Computed values

[optB88-vdW//rev-vdW-DF2] surface step Si3H8(ads) → SiH3SiH2(ads) + SiH3(ads) on Co/Si-terminated CoSi(100) with a preadsorbed Cl coverage of 8.5 nm⁻², lateral cell area: 1.17 nm² (remark: the same calculation in rev-vdW-DF2 missed its lab check on clean surfaces' barriers; the surface itself rearranges; no saddle, and the path may rise further): energy of the proposed path's top relative to the gas-phase reactant = 2.14 eV